Computed values

crystal & case & functional & remark & result \\
\hline
bare C54-phase TiSi$_2$(001) & C atom (bonded to 3 H and O) of intact adsorbed MeOH, adsorption density 0.64 nm⁻² & RPBE ΔSCF on r2SCAN+rVV10 geometries & its lab check passed, but had no case like this; the thin slab distorts; the surface is metastable, as it has a lower form & E$_B$(C 1s) (E$_F$ = 0, calibrated to one experimental line) 287.26 eV \\
the gas-phase dissociative electron attachment e⁻ + TeOBr2 → TeOBr + Br⁻ & - & ωB97M-V//ωB97X-D3(BJ) & not checked against measurements & thermochemical threshold at 0 K -1.29 eV \\
zinc blende SiC & Li on the Si site, charge q = 0, 2S = 3, n$_{def}$ = 1×10²⁰ cm⁻³ & PBEsol (partly with r2SCAN force constants) + T-matrix and Boltzmann transport & the same calculation in r2SCAN missed its lab check; leaves out scattering by the defect's spin or reorientation; the change in the bonds probably reaches beyond the atoms calculated; from a small supercell, whose images affect the defect strongly & average mass-only phonon-defect scattering rate at 2 THz 0.041 ns⁻¹; average mass-only phonon-defect scattering rate at 3 THz 0.21 ns⁻¹; average mass-only phonon-defect scattering rate at 4 THz 0.67 ns⁻¹; average mass-only phonon-defect scattering rate at 6 THz 3.5 ns⁻¹; average mass-only phonon-defect scattering rate at 8 THz 14 ns⁻¹; average mass-only phonon-defect scattering rate at 12 THz 84 ns⁻¹ \\
MeNH2 adsorbed on bare TiN(100) & molecularly adsorbed at 0.86 per nm² & rev-vdW-DF2 & the program warned about an electronic state & shortest bond from adsorbate N to surface Ti 2.29 Å \\
aqueous cleavage of the B-O bond of B(OH)2-OH by H2O2 (keeping its O-O bond) & explicit solvation by 3 further H2O, 1 mol dm⁻³ etchant, by an associative mechanism & ωB97M-V/SMD//B3LYP-D4 & this method missed its lab check & reactant complex (RC) electronic energy relative to infinitely separated reactants -28.3 kJ mol⁻¹; electronic energy of the first saddle point (B–O bond making with H transfer) relative to the separated-reactant asymptote 11.1 kJ mol⁻¹; electronic energy change from the separated reactants to the first intermediate (adduct) 4.4 kJ mol⁻¹; electronic energy change from the isolated reactants to transition state 2 (hydrogen transfer) 4.0 kJ mol⁻¹; electronic energy of the second intermediate (adduct) relative to the isolated reactants -7.7 kJ mol⁻¹; relative electronic energy of TS3 (B-O scission, separated reactants set to zero) -1.6 kJ mol⁻¹ \\
amorphous SiO2 with 4.1 OH per nm² & band of the Si-O stretch of OH bonded to Si (mixed with the motion of the slab's own bonds; the higher in wavenumber of 2 such; 2 modes per cell) at the reacting site after the step O-H* + SiMe2(NMe2)2 → O-SiMe(NMe2)2* + CH4, 1.5 nm² cell & rev-vdW-DF2 & not checked against measurements; one small patch, and a learned potential made the glass; the product may have lower forms & I$_{IR}$ per cell (E ⊥ surface) 150 km/mol \\
stack of Al2O3 on As-terminated GaAs(001) & interface 2, the lower As-terminated (001) face of GaAs against Al2O3 & hybrid DFT (HSE06) & one small model of the interface; this method missed its lab check & valence band offset, E$_{VBM}$(GaAs) − E$_{VBM}$(a-Al$_2$O$_3$) 3.64 eV; conduction band offset (CBO) of amorphous Al$_2$O$_3$ relative to GaAs, positive if the amorphous Al$_2$O$_3$ CBM is higher 0.55 eV \\
polar orthorhombic (Pca21) HfO$_2$ with V on 3.12% of the cation sites and N on 1.56% of the anion sites & 0 GPa, one Hf$_{31}$VO$_{63}$N quasirandom supercell, spatially uniform +P to −P switching, cross-plane oxygen motion through Pbcm & DFT (PBEsol) & the same calculation in r2SCAN+rVV10 missed its lab check; real films switch at far lower fields & E$_c$ (intrinsic, max. path slope, forward) 17.0 MV/cm; intrinsic switching field from the maximum slope of the energy path, backward 17.0 MV/cm \\
amorphous Al$_2$O$_3$ surface bearing 7.2 OH groups per nm² & butylamine adsorbed, A = 1.11 nm² per cell & transition-state theory on optB88-vdW//r2SCAN+rVV10 & not checked against measurements; one patch of a glass that a learned potential made; the slab has a lower form & Arrhenius activation energy for molecular desorption (250 °C) 1.64 eV; log10 of the first-order rate constant for molecular desorption in s⁻¹ at 150 °C -1.3; log10 of the first-order rate constant for molecular desorption in s⁻¹ at 250 °C 2.5; log10 of the first-order rate constant for molecular desorption in s⁻¹ at 350 °C 5.0; log10 of the first-order rate constant for molecular desorption in s⁻¹ at 450 °C 6.8 \\
gaseous PdCp2 & - & PBE0-D3(BJ) & a ground state's spin is unsure & dipole moment 0.00 D; ε$_{HOMO}$ -4.70 eV; theoretical HOMO-LUMO energy gap 2.85 eV; zero-point energy (ZPE) 434.3 kJ mol⁻¹; S⦵(298 K) 422 J/(mol K); harmonic ν̃ of the most intense IR band 771 cm-1 \\
amorphous In-Ga-Zn oxide (In:Ga:Zn = 3:2:1) & O atom (bonded to 1 In, 1 Ga and 1 Zn; 3.90 Å from the defect) at an O vacancy holding one H (charge +1; as H on metal; the missing O was bonded to 2 In and 2 Ga; nearest metals Ga at 2.1 Å, In at 2.2 Å, In at 2.2 Å, Ga at 2.4 Å and In at 3.5 Å) & DFT (r2SCAN) & such values missed their lab check; a learned potential made the glass; the sign means little, as η is near 1 & C_Q (e²qQ/h) of ¹⁷O 4.09 MHz; asymmetry η$_Q$ of the quadrupole coupling tensor 0.97 \\
Si–N bond cleavage by aqueous NH$_2$O⁻ in the silicon nitride cluster model SiF$_3$-NHSiH$_3$ & explicit solvation by 3 further H2O, 1 mol dm⁻³ etchant, by an associative mechanism & PBE0-D3(BJ)/SMD//B3LYP-D4 & this method missed its lab check; ωB97M-V's Si-N barriers are far below those from measured etch rates & effective activation Gibbs energy at 25 °C (maximum rise above the lowest preceding minimum, reactants included) 43.5 kJ mol⁻¹; log10 of the per-bond transition state theory rate in s⁻¹ at 25 °C in 1 M etchant 5.2 \\
amorphous HfO2 with 6.7 OH per nm² & methoxo(methyl)bis(methylcyclopentadienyl)hafnium adsorbed on a full inhibitor layer of (dimethylamino)trimethylsilane (bound by SiMe3(NMe2) + H* → SiC3H9* + C2H7N; 2.5 per nm²), less one molecule per cell,, 1.19 nm² cell & ωB97M-V//r2SCAN+rVV10 & not checked against measurements; one patch of a glass that a learned potential made & energy of molecular adsorption, with negative values meaning bound -1.35 eV \\
gas-phase reaction InH2(tBu) → InH + isobutane & - & transition-state theory on CCSD(T)//ωB97M-V & not checked against measurements; the program warned about an electronic state & log10 of the high-pressure-limit unimolecular rate constant k∞ in s⁻¹ at 200 °C -7.1; log10 of the high-pressure-limit unimolecular rate constant k∞ in s⁻¹ at 300 °C -3.4; log10 of the high-pressure-limit unimolecular rate constant k∞ in s⁻¹ at 400 °C -0.8 \\
gas-phase dissociative electron attachment e⁻ + GaCl2(dmp) → GaCl2⁻ + dmp & dmp: 3-dimethylaminopropyl & B2GP-PLYP-D3(BJ)//ωB97X-D3(BJ) & not checked against measurements & thermochemical threshold at 0 K 1.23 eV \\
normal Si-Si bond near the interface between SiO$_2$ and Si$_{0.75}$Ge$_{0.25}$(001) strained to the Si lattice constant & 1.6 Å into the Si0.75Ge0.25 from interface 1, total charge +1, reaction: Si-H-Si → Si-Si + H on a nearby anion & DFT (r2SCAN) & one path at one site in one model; not checked against measurements & forward activation energy 1.41 eV \\